{"compound": "ordered In0.75Al0.25As", "space_group": "P-43m, no. 215", "system": "germanium substitutional on indium, ordered phase of the alloy", "method": "r2SCAN+rVV10", "Bader charge of the Ge atom (defect charge +1) [e]": 0.56}